Computed values

Q: What does GGA-PBEsol give for CdBaC2O6 in #166?
A: The ρ is 4.535 g/cc, the average nearest-neighbour interatomic distance is 1.555 Å, the lattice constant a is 5.134 Å, the c is 17.79 Å and the mean bond length between the Cd site and its 6 nearest neighbours is 2.255 Å.

Q: What does r²SCAN give for Nb2MoN3 in #123?
A: The ρ is 8.461 g/cc, the average nearest-neighbour interatomic distance is 2.152 Å, the lattice constant a is 3.095 Å, the c is 13.26 Å and the mean bond length between the Mo site and its 6 nearest neighbours is 2.213 Å.